DFT results

* Ca2Au3Ga5 (Ibam), (101) surface: DFT-r2SCAN (remark: on (101), O next to Ca, H to Au) dissociation barrier of adsorbed H2O (r2SCAN) 1.01 eV, energy barrier for dissociating gaseous H2O on the surface (r²SCAN) 0.22 eV, r2SCAN TS energy for H2O dissociation relative to the gas-phase molecule and clean surface 0.217 eV
* Hf5MoSi4 (P4/m), (1 2 1)-oriented surface: DFT-r2SCAN (remark: on (121), next to Hf) dissociation barrier of adsorbed H2O (r2SCAN) 0.27 eV, r2SCAN dissociative adsorption energy of H2O (adjacent fragments) -3.13 eV, r2SCAN TS energy for H2O dissociation relative to the gas-phase molecule and clean surface -1.116 eV
* Y3AsTe3 (P21/m), (0 0 1)-oriented surface: DFT-r2SCAN (remark: on (001), O next to Y, H to Te and Y) dissociation barrier of adsorbed H2O (r2SCAN) 1.02 eV, energy barrier for dissociating gaseous H2O on the surface (r²SCAN) 0.07 eV, r2SCAN dissociative adsorption energy of H2O (adjacent fragments) -0.06 eV, r2SCAN TS energy for H2O dissociation relative to the gas-phase molecule and clean surface 0.074 eV
* α-NbPt3, (0 1 0)-oriented surface: DFT-r2SCAN (remark: on (010), O next to Nb, H to Nb and Pt) dissociation barrier of adsorbed H2O (r2SCAN) 0.50 eV, r2SCAN TS energy for H2O dissociation relative to the gas-phase molecule and clean surface -0.529 eV
* Nb4Ru (R-3m), (11-20)-oriented surface: DFT-r2SCAN (remark: on (11−20), O next to Nb, H to Nb and Ru) dissociation barrier of adsorbed H2O (r2SCAN) 0.31 eV, r2SCAN TS energy for H2O dissociation relative to the gas-phase molecule and clean surface -0.478 eV, r2SCAN dissociative adsorption energy of H2O (adjacent fragments) -2.27 eV
* TiGe (Pnma), (2 1 0)-oriented surface: DFT-r2SCAN (remark: on (210), O next to Ti, H to Ge and Ti) dissociation barrier of adsorbed H2O (r2SCAN) 0.77 eV, r2SCAN TS energy for H2O dissociation relative to the gas-phase molecule and clean surface -0.053 eV
* LiRu2B2 (Cmmm), (1 0 0)-oriented surface: DFT-r2SCAN (remark: on (100), nearest to Ru) dissociation barrier of adsorbed H2O (r2SCAN) 0.14 eV, r2SCAN TS energy for H2O dissociation relative to the gas-phase molecule and clean surface -0.791 eV
* TbFe6Ga6 (Immm), (0 1 0)-oriented surface: DFT-r2SCAN (remark: on the TbGa4 side of (010), O next to Tb, H to Ga and Tb) dissociation barrier of adsorbed H2O (r2SCAN) 0.78 eV, r2SCAN dissociative adsorption energy of H2O (adjacent fragments) -1.05 eV, r2SCAN TS energy for H2O dissociation relative to the gas-phase molecule and clean surface -0.193 eV
* GaSn2Bi (I-42d), (0 0 1)-oriented surface: DFT-r2SCAN (remark: on the GaBi side of (001), O next to Ga, H to Ga and Sn) dissociation barrier of adsorbed H2O (r2SCAN) 1.08 eV, energy barrier for dissociating gaseous H2O on the surface (r²SCAN) 0.67 eV, r2SCAN dissociative adsorption energy of H2O (adjacent fragments) -0.23 eV, r2SCAN TS energy for H2O dissociation relative to the gas-phase molecule and clean surface 0.667 eV
* InTe2 (Cmcm), (1 3 0)-oriented surface: DFT-r2SCAN (remark: on (130), O next to In, H to Te) dissociation barrier of adsorbed H2O (r2SCAN) 1.38 eV, energy barrier for dissociating gaseous H2O on the surface (r²SCAN) 0.90 eV, r2SCAN dissociative adsorption energy of H2O (adjacent fragments) 0.82 eV, r2SCAN TS energy for H2O dissociation relative to the gas-phase molecule and clean surface 0.903 eV
* ZrTa3C4 (I4/mmm), (100) surface: DFT-r2SCAN (remark: on (100), O next to Zr, H to C and Zr) dissociation barrier of adsorbed H2O (r2SCAN) 0.50 eV, r2SCAN TS energy for H2O dissociation relative to the gas-phase molecule and clean surface -0.213 eV
* D019 MoRh3 (P63/mmc), (0001)-oriented surface: DFT-r2SCAN (remark: on (0001), O next to Mo, H to Mo and Rh) dissociation barrier of adsorbed H2O (r2SCAN) 0.56 eV, r2SCAN TS energy for H2O dissociation relative to the gas-phase molecule and clean surface -0.203 eV
* Nb2WMo2 (Cmcm), (0 1 0)-oriented surface: DFT-r2SCAN (remark: on (010), nearest to Mo and Nb) dissociation barrier of adsorbed H2O (r2SCAN) 0.29 eV, r2SCAN dissociative adsorption energy of H2O (adjacent fragments) -2.83 eV, r2SCAN TS energy for H2O dissociation relative to the gas-phase molecule and clean surface -0.367 eV
* Ta4FeSi (P4/mcc), (1 1 0)-oriented surface: DFT-r2SCAN (remark: on the second side of (110), next to Ta) dissociation barrier of adsorbed H2O (r2SCAN) 0.18 eV, r2SCAN dissociative adsorption energy of H2O (adjacent fragments) -3.47 eV
* YCoIn5 (P4/mmm), (0 0 1)-oriented surface: DFT-r2SCAN (remark: on the YIn side of (001), O next to Y, H to In and Y) dissociation barrier of adsorbed H2O (r2SCAN) 0.82 eV, r2SCAN TS energy for H2O dissociation relative to the gas-phase molecule and clean surface -0.097 eV, r2SCAN dissociative adsorption energy of H2O (adjacent fragments) -1.32 eV
* Hf4ZrN4 (I4/m), (0 0 1)-oriented surface: DFT-r2SCAN (remark: on (001), nearest to Hf) dissociation barrier of adsorbed H2O (r2SCAN) 0.21 eV, r2SCAN TS energy for H2O dissociation relative to the gas-phase molecule and clean surface -0.609 eV